Simulation summary

## near-interface Si dangling bond (3 × N back bonds) with SH added, Si₃N₄ on polar GaN faces, 1.0 Å into the amorphous Si3N4 from interface 2, the N face, (000-1), of GaN against Si3N4
TASK results
remark: one site in one model; a metastable level in HSE06; a lower structure may be missing; the passivant also bonds to other atoms; the passivant doesn't stay bonded at the defect; the defect moves or rebonds away from this site; a nearby site is lower; a lower state of another sort isn't counted; the same calculation in HSE06 missed its lab check
(+2/+1) charge transition level above the VBM of GaN: 3.01 eV